Computed values

## gaseous W(O)HF3
PBE0-D3(BJ) results
dipole moment: 0.58 D
HOMO energy: -10.20 eV
computed HOMO-LUMO gap: 6.39 eV
zero-point energy: 48.0 kJ/mol
standard entropy at 298 K: 335 J/(mol K)
harmonic wavenumber of the strongest infrared band: 698 cm-1

## a free-standing (111) film of 4 cation layers cut from brookite (Pbca) TiO2, indexed on a 9.2 × 5.4 × 5.1 Å cell, bare
r2SCAN on r2SCAN+rVV10 geometries results
remark: not checked against measurements
surface energy (mean of both faces): 1.00 J/m²
magnitude of the difference between its faces' vacuum levels: 0.00 eV

## gaseous MoO2(NEt2)⁻, singlet, anion of: (diethylamido)dioxomolybdenum
ωB97X-D3(BJ) results
zero-point energy: 3.944 eV

## amorphous SiO2 with 4.1 OH per nm², reaction O-[C4H12NSi]* + Hf(OiPr)4 → O-Hf(OiPr)3* + [C4H12NSi]OiPr (Hf(OiPr)4 = tetraisopropoxohafnium) at a full inhibitor layer of bis(dimethylamino)dimethylsilane (bound by SiMe2(NMe2)2 + H* → SiC4H12N* + C2H7N; 2.1 per nm²), less one molecule per cell,, 1.45 nm² cell
ωB97M-V//r2SCAN+rVV10 results
remark: not checked against measurements; an unconfirmed saddle; crowded by its periodic images; one patch of a glass that a learned potential made; the reference layer relaxed to a lower form; the slab has a lower form
activation barrier (from the adsorbed state): 1.47 eV

## gaseous IrCl(OH)⁺, singlet, cation of: chloro(hydroxo)iridium
ωB97X-D3(BJ) results
remark: a ground state's spin is unsure
harmonic wavenumber (mode 1 of 6 in ascending order): 92 cm-1
harmonic wavenumber (mode 2 of 6 in ascending order): 310 cm-1
harmonic wavenumber (mode 3 of 6 in ascending order): 495 cm-1
harmonic wavenumber (mode 4 of 6 in ascending order): 813 cm-1
harmonic wavenumber (mode 5 of 6 in ascending order): 845 cm-1
harmonic wavenumber (mode 6 of 6 in ascending order): 3697 cm-1

## clean Mo(110), band of the antisymmetric Mo-N stretch of NH2 bonded to two Mo (one mode per cell) at the reacting site after the step NH3 → NH2* + H* (NH3 dissociates at a bond to H), 1.1 nm² cell
DFT-PBEsol results
remark: such values missed their lab check in r2SCAN+rVV10; the product may have lower forms
harmonic wavenumber: 350 cm-1

## amorphous InGaZnO4, H atom (neighbours Zn at 1.62 Å (which has 2 O); nearest O at 2.93 and 2.94 Å; H at 1.80 Å) with the most spin in its sphere at an O vacancy holding two H (charge +1; as two H on metals; the missing O was bonded to 1 Ga and 2 Zn; nearest metals Zn at 1.7 Å, Zn at 2.6 Å, Ga at 3.5 Å, Zn at 3.5 Å and Zn at 3.5 Å)
HSE06 on r2SCAN geometries results
remark: a learned potential made the glass; this form is never the stable one in HSE06
net s spin on the atom (in its PAW sphere): 0.198 electrons

## cyclo[CH2CH2CHCHCH] adsorbed on Ru(0001)
rev-vdW-DF2 results
remark: this method missed its lab check
formation energy (against CH4(g) and H2(g)): 3.50 eV

## gaseous PH2(SMe), name: (methanethiolato)phosphine
CCSD(T)//ωB97X-D3(BJ) results
remark: not checked against measurements
vertical ionization energy: 9.28 eV
adiabatic ionization energy: 8.64 eV

## 3-cation-layer free-standing (0001) slab of hexagonal wurtzite AlN (P63mc), 2×2 cell, with 3 × (OH⁻ added on the positive face and H⁺ added on the negative face) per 33 Å² cell
r2SCAN+rVV10 results
remark: not checked against measurements
mean bond length in cation layer 1 (counted from the polarization's positive face): 1.936 Å
mean bond length in cation layer 2 (counted from the polarization's positive face): 1.878 Å
mean bond length in cation layer 3 (counted from the polarization's positive face): 1.876 Å

## β-Si3N4 [P63/m], Pt on Si's site, charge -1, spin 1/2, about C1 symmetry, nucleus: N with 2 Si at 1.66 to 1.67 Å and 1 Pt at 1.97 Å, 1.97 Å from the atom with the most spin
r2SCAN on HSE06 geometries results
quadrupole coupling eQVzz/h of ¹⁴N: -2.02 MHz
net spin on the atom (in its Voronoi cell): 0.056 electrons

## bare Si(001)-2×1, band of the umbrella of CH3 bonded to Si (one mode per cell) at the reacting site after the step SiH3CH3(g) → SiH2CH3* + H* (at neighbouring atoms of two dimers in one row (bare Ge and bare Ge)), 2.4 nm² cell
DFT-PBEsol results
remark: not checked against measurements; the product may have lower forms
infrared intensity (per cell, field normal to the surface): 1.5 km/mol

## otherwise H-passivated Si(110) surface, reaction SiH3* + H* → SiH2* + H2(g) (elimination from an adsorbed fragment; the group's H leaves with the other site's H) at two bonded surface atoms (Ge-SiH3 and Ge-H), 1.25 nm² cell
RPBE//r2SCAN+rVV10 results
remark: not checked against measurements; may be too high, as the path was followed without spin
activation barrier: 2.08 eV

## two-atom system of uncharged Be and Lu in free space, lowest electronic state found, classical scattering by the repulsive part of the potential, by centre-of-mass energy
scalar-relativistic Hartree-Fock results
remark: not checked against measurements
momentum-transfer cross section (at 100 eV): 2.44 Å²
momentum-transfer cross section (at 300 eV): 1.32 Å²
momentum-transfer cross section (at 1000 eV): 0.605 Å²
momentum-transfer cross section (at 3000 eV): 0.266 Å²

## non-crystalline SiO2 with 1 mol of OH per 6 mol of Si (simulation cell Si36O75H6), one Xe atom, at one cell's bottleneck, in a ring of 12 Si and 12 O atoms, centred 2.36 Å from the nearest atom of the undisturbed glass, closest contact Xe to O 2.89 Å
r2SCAN+rVV10 results
remark: the glass is a bond-switching model
length of the hop over the barrier: 4.0 Å
largest net move of an atom of the glass in the hop over the barrier: 0.9 Å
barrier of that single hop from its shallower side (at coarser settings): 0.02 eV
barrier of that single hop from its deeper side (at coarser settings): 1.55 eV

## the aqueous cleavage of the Y-O bond of Y(OH)F(H2O)-OY(OH)2(H2O) (a cluster model of Y2O3) by F⁻, 3 further explicit waters, etchant at 1 mol/L, a path on which the metal first binds the new group
r2SCAN-D4/SMD//B3LYP-D4 results
remark: this method missed its lab check; the change with temperature is unreliable; the metal has fewer neighbors than in many solids, so may react far more easily than its film; the metal may hold too few waters; ωB97M-V's barriers on metals are below measured ones; forms with a further bridge, which can be much lower, were left out
log10 of the Eyring rate per bond in s⁻¹ (80 °C, 1 mol/L of etchant): 7.2

## amorphous In-Ga-Zn-O (In:Ga:Zn = 1:1:2), O atom (bonded to 1 Ga and 2 Zn; 2.64 Å from the defect) at an O vacancy holding one H (charge -1; as H on metal; the missing O was bonded to 2 In and 2 Zn; nearest metals In at 1.7 Å, Zn at 1.9 Å, Zn at 2.0 Å, Zn at 2.6 Å and Zn at 3.3 Å)
LAK on r2SCAN geometries results
remark: such values missed their lab check; a learned potential made the glass; it may ionize in a larger cell; metals trap two of the electrons, and in HSE06 such forms are almost never as stable as charge +1; includes a lasting rearrangement of the glass
quadrupole coupling C_Q of ¹⁷O: -4.24 MHz

## gaseous InCl(OH2), name: aquachloroindium
ωB97X-D3(BJ) results
In-Cl distance: 2.467 Å
In-O distance: 2.678 Å
Cl-In-O angle: 73 degrees

## SiCl4 on Ru/Si-terminated RuSi(110) (CsCl prototype)
rev-vdW-DF2 results
remark: this method missed its lab check on binding energies
harmonic free energy of adsorption at 10 Pa (200 °C): 0.75 eV
harmonic free energy of adsorption at 10 Pa (300 °C): 0.98 eV
harmonic free energy of adsorption at 10 Pa (400 °C): 1.21 eV

## dissociative attachment of a free electron to NiOBr (gas phase, products NiO⁻ and Br)
r2SCAN-D4//ωB97X-D3(BJ) results
remark: not checked against measurements; a ground state's spin is unsure
thermochemical threshold energy at 0 K: 1.74 eV

## ZrSiO4 in non-crystalline form, reaction Si-O + H2O → Si-OH + H-O of one molecule with one Si-O bond, at one 1.67 Å bond picked for a low transition state, with the attacked Si bonded to 4 O, and the leaving O to 1 Si and 2 Zr at angles of 98° and 105° to the bond
r2SCAN+rVV10 results
remark: barely checked against measurements; a learned potential made the glass; probably about 0.2 eV too low, to judge by coupled cluster on molecules; the search is unsure in glasses with a metal
transition-state energy (relative to the free gas and the empty glass): -0.07 eV

## SiC [P6_3mc], V on Si's site at the single Shockley stacking fault (4,2) on (0001), 6H polytype, Zhdanov numbers counted towards the Si face, charge +1
HSE06 on r2SCAN geometries results
remark: not checked against measurements
segregation energy (on the site nearest the fault plane, negative if bound, from the side of the polar fault on which the guest's energy is lower): 0.030 eV
segregation energy (on the lowest site near the fault, negative if bound, from the side of the polar fault on which the guest's energy is lower): 0.001 eV

## amorphous gallium-zinc oxide (2:1 Ga:Zn), O atom (bonded to 3 Ga; 2.38 Å from the defect) at an O vacancy (charge +2; the missing O was bonded to 3 Ga; nearest metals Ga at 2.2 Å, Ga at 2.2 Å, Ga at 2.8 Å, Ga at 3.3 Å and Zn at 3.4 Å)
HSE06 on r2SCAN geometries results
remark: such values missed their lab check; a learned potential made the glass; includes a lasting rearrangement of the glass
quadrupole coupling C_Q of ¹⁷O: 5.79 MHz

## amorphous indium-gallium oxide (2:1 In:Ga), In atom (bonded to 6 O at 2.07 to 2.25 Å), defect-free, quenched sample 2
r2SCAN with semicore states results
remark: such values missed their lab check, which had only other elements; a learned potential made the glass
quadrupole coupling C_Q of ¹¹⁵In: -264 MHz